Simulation summary

At the r²SCAN level, Cr₃Ga₄ (space group #12) shows an incompressibility of 75 GPa.
At the r²SCAN level, Y₁₀Sn₃Sb₃ (space group #189) shows an incompressibility of 68 GPa.
At the r²SCAN level, Pd8BiP2 (space group C2/m) shows an incompressibility of 151 GPa.
At the r²SCAN level, Hf₃Zr₃GaSb₂ (space group #189) shows an incompressibility of 123 GPa.
At the r²SCAN level, Ni₅IrCu₂ (space group #71) shows an incompressibility of 216 GPa.
At the r2SCAN+rVV10 level, C₆H₁₄CuN₂O₆ (space group #4) shows an incompressibility of 21 GPa.
At the r²SCAN level, T2-MgAl₂C₂ shows an incompressibility of 144 GPa.
At the r2SCAN+rVV10 level, Y2SbTe (space group P4/mmm) shows an incompressibility of 68 GPa.
According to r²SCAN, LaCuMnSe₃ (space group #11) has an incompressibility of 59 GPa.
At the r²SCAN level, Sc2CoGaC (space group P4/mmm) shows an incompressibility of 120 GPa.
At the r²SCAN level, Sc₆Mg₂O (space group #225) shows an incompressibility of 65 GPa.
According to r²SCAN, Ta₃Al₂ (space group #213) has an incompressibility of 183 GPa.